Calculated properties

- a-GeS2, reaction S-S + NH3 → S-NH2 + H-S of one molecule with one S-S bond, minimum from a search over such bonds: rev-vdW-DF2 on r2SCAN+rVV10 geometries (remark: barely checked against measurements; a learned potential made the glass; probably about 0.2 eV too low, to judge by coupled cluster on molecules) transition state energy ETS (referenced to the free gas and pristine glass) 0.51 eV
- clean iridium (111) surface, ordered monolayer of the thiol C11H25NS (R-SH → RS* + ½ H2, R = 11-aminoundecyl), grafting density 4.49 molecules/nm², 2 per simulation cell: r2SCAN+rVV10 on rev-vdW-DF2 geometries (remark: not checked against measurements) WF of the uncoated surface 5.64 eV
- a-SiO2/a-InGaZnO4 stack (model 2), O atom (bonded to 2 Si at 1.60 to 1.64 Å with an angle of 123°; 3.5 Å from the defect's centre; 5.9 Å into the amorphous SiO2 from the other interface) at an O vacancy (charge 0; 5.7 Å into the amorphous SiO2 from the interface) in a stack: HSE06 (remark: one small model of the interface) ground-state IAO charge of O -0.95 e
- HfSi2 (Cmcm), free-standing 0.97 nm thick (010) film, 6 atomic layers, both faces Si-terminated and cut 2.10 Å above the next Hf layer, 300 K, current along [001], by projection on atomic spheres: r2SCAN fraction of the ballistic conductance carried by layer 1 from the top (Si) 22.6 %, fraction of the ballistic conductance carried by layer 2 from the top (Hf) 23.5 %, fraction of the ballistic conductance carried by layer 3 from the top (Si) 3.9 %
- amorphous Ga2O3, Ga atom (with a share of the trapped electrons; neighbours O at 1.90, 1.93 and 1.96 Å; nearest metal Ga at 2.43 Å; 1.86 Å from the defect) at an O vacancy holding one H (charge -1; as H on metal; the missing O was bonded to 3 Ga; nearest metals Ga at 1.9 Å, Ga at 1.9 Å, Ga at 2.0 Å, Ga at 2.6 Å and Ga at 3.2 Å): r2SCAN (remark: not checked against measurements; a learned potential made the glass; metals trap two of the electrons; without the cell's charged background, about 0.2 eV higher per unit of positive charge; with the core hole its sign may differ) Ga 1s binding energy shift in the initial-state approximation, relative to the Ga mean in the pristine film -0.03 eV, initial-state Ga 1s core-level binding energy shift relative to the same atom in the defect-free structure -0.27 eV
- a-InGaZnO (In:Ga:Zn = 2:3:1), O atom (bonded to 2 In and 1 Ga; 2.67 Å from the defect) at interstitial H (charge -1; as a hydroxyl; nearest metals Ga at 2.5 Å, In at 2.6 Å, In at 2.7 Å, In at 3.0 Å and In at 3.2 Å): r2SCAN (remark: not checked against measurements; a learned potential made the glass; it may ionize in a larger cell; metals trap two of the electrons, and in HSE06 such forms are almost never as stable as charge +1; without the cell's charged background, about 0.2 eV higher per unit of positive charge; with the core hole its sign may differ) O 1s binding energy shift in the initial-state approximation, relative to the O mean in the pristine film -0.82 eV, initial-state O 1s core-level binding energy shift relative to the same atom in the defect-free structure -0.09 eV
- reaction Al(CH3CH(CH2)CH3)3* → Al(CH3CH(CH2)CH3)2* + CH3CH(CH2)CH3* on Al-terminated RuAl(100) precovered with 3.7 Cl per nm², in-plane cell area 1.61 nm²: r2SCAN+rVV10//rev-vdW-DF2 (remark: the same calculation in rev-vdW-DF2 missed its lab check on clean surfaces' barriers) activation barrier relative to the adsorbed reactant 0.84 eV, TS energy vs. gas-phase reactant -1.44 eV, difference in gas-referenced transition-state energy between the covered and clean surfaces (covered − clean) -0.62 eV
- amorphous InGaZnO4 of low density (4.75 g/cm³), O atom (of those within 4 Å) whose 1s level changes most at an O vacancy (charge 0): LAK ΔSCF on r2SCAN geometries (remark: not checked against measurements; a learned potential made the glass; some sites aren't minima in HSE06; some sites include a lasting rearrangement of the glass) O 1s XPS binding-energy shift from the element's mean in the defect-free film (32-site average) -0.20 eV, O 1s binding energy minus its mean over O atoms in the defect-free film, lowest of 32 sites -1.04 eV, XPS binding-energy shift of O 1s from the oxygen average in the defect-free film (highest value among 32 sites) 0.64 eV, 1σ spread of the O 1s core-level binding-energy shift over 32 sites 0.46 eV